We ran vdW-DF-C09 on a (010)-oriented surface of silver manganese oxide AgMnO<sub>2</sub> (space group C2/m) (8.6 Å thick film) (remark: not the ground state) and found that its net magnetization is 1.00 μB per atom.

When a (010)-oriented surface of nickel(II) tungstate (NiWO<sub>4</sub>) (space group P2/c) (16.9 Å thick film) is calculated with r2SCAN+rVV10 (remark: not the ground state), the net magnetization is 0.33 μB per atom.

We ran DFT-HSE06 on a slab model of the (010) surface of intermetallic FePd<sub>5</sub> (≈11 Å thick, Pd → Cu substitution at the outermost Pd sites) and found that its net magnetization is 0.67 μB per atom.

When a slab model of the (001) surface of intermetallic FeNi<sub>2</sub> (with a thickness of about 9 Å) is calculated with EV93, the net magnetization is 1.39 μB per atom.

When a (100)-oriented surface of intermetallic FePt<sub>4</sub>Ni<sub>3</sub> (space group I4/mmm) (9.5 Å thick film) is calculated with DFT-r2SCAN, the net magnetization is 0.96 μB per atom.

We ran DFT-HSE06 on a (100)-oriented surface of potassium strontium ruthenium oxide KSr<sub>2</sub>RuO<sub>5</sub> (space group Immm) (7.7 Å thick film) (remark: not the ground state) and found that its net magnetization is 0.33 μB per atom.

We ran DFT-HSE06 on a (110)-oriented surface of intermetallic Fe<sub>2</sub>Ir (space group C2/m) (10.5 Å thick film) and found that its net magnetization is 2.44 μB per atom.

When intermetallic PuRu (space group Pm-3m) is calculated with DFT-r2SCAN (remark: doubtful), the net magnetization is 2.13 μB per atom.

When a (11-20)-oriented surface of rubidium manganese vanadium chloride RbMnVCl<sub>6</sub> (space group P312) (9.5 Å thick film) is calculated with DFT-r2SCAN, the net magnetization is 0.78 μB per atom.

When the tantalum cobalt boride Ta<sub>2</sub>Co<sub>6</sub>B (space group Fm-3m) is calculated with DFT-r2SCAN, the net magnetization is 0.11 μB per atom.

We ran DFT-r2SCAN on Ni6Fe4CoPt (space group P1) and found that its net magnetization is 1.51 μB per atom.

We ran DFT-r2SCAN on a (11-20)-oriented surface of chromium aluminium carbide (Cr<sub>2</sub>AlC) (space group R-3m) (7.0 Å thick film) and found that its net magnetization is 1.01 μB per atom.

We ran HISS on intermetallic Co<sub>3</sub>NiCu<sub>2</sub> (space group P-6m2) and found that its net magnetization is 1.02 μB per atom.

When MgGaVS<sub>3</sub>Se (space group Cm) is calculated with AM05, the net magnetization is 0.29 μB per atom.

We ran optPBE-vdW on intermetallic Zr<sub>8</sub>CrFe<sub>2</sub>Pt (space group C222) and found that its net magnetization is 0.04 μB per atom.

We ran DFT-PBEsol on a (100)-oriented surface of intermetallic BaMn<sub>2</sub>Bi<sub>2</sub> (space group I4/mmm) (4.5 Å thick film) (remark: not the ground state) and found that its net magnetization is 1.55 μB per atom.

When the (010) surface of Ti2WCo3Ge3 (space group Amm2) (20.9 Å film) is calculated with DFT-PBEsol, the net magnetization is 0.13 μB per atom.

We ran DFT-r2SCAN on a (001)-oriented surface of intermetallic CoNi<sub>4</sub> (space group I4/m) (6.9 Å thick film) and found that its net magnetization is 0.97 μB per atom.

When a (100) film of CoPt2Ni (about 9 Å thick ({110} on the underlying tetragonal axes), with Sn for the outermost Pt) is calculated with DFT-HSE06, the net magnetization is 0.77 μB per atom.

We ran r2SCAN+rVV10 on the manganese palladium telluride MnPdTe<sub>2</sub> (space group R3m) and found that its net magnetization is 0.94 μB per atom.

We ran DFT (LDA) on a (110)-oriented surface of intermetallic VMn<sub>2</sub>Co (space group Fm-3m) (8.0 Å thick film) (remark: doubtful) and found that its net magnetization is 1.27 μB per atom.

When a (001)-oriented surface of nickel antimonide Ni<sub>8</sub>Sb (space group I4/mmm) (3.6 Å thick film) is calculated with MVS, the net magnetization is 0.54 μB per atom.

We ran HLE16 on the (100) surface of Rb4IrO4 (space group I4/m) (12.2 Å film) (remark: not the ground state) and found that its net magnetization is 0.33 μB per atom.

When a slab model of the (10-10) surface of tantalum chromium germanide TaCrGe (about 12 Å thick, orientation given in the ordered crystal's axes, with tungsten in place of the outermost tantalum) is calculated with DFT-PBEsol, the net magnetization is 0.22 μB per atom.